DFT results

crystal; system; functional; result
gaseous WBr; name: tungsten monobromide; ωB97X-D3(BJ); distance between W and Br 2.418 Å
post-reaction complex of the ligand exchange WBr₅ + Si₂H₆ → WHBr₄ + SiH₃SiH₂Br in the gas phase; multiplicity: doublet; ωB97X-D3(BJ); "W-Br internuclear distance for the bond broken in going from reactants to products 2.78 Å; W-Br Mayer bond order (bond broken by the reaction) 0.39; Si-H internuclear distance for the bond broken in going from reactants to products 2.59 Å; Si-H Mayer bond order (bond broken by the reaction) 0.02; r(W–H) for the bond made in the reaction 1.68 Å; tungsten-hydrogen bond order from Mayer analysis for the bond that the reaction forms 0.87"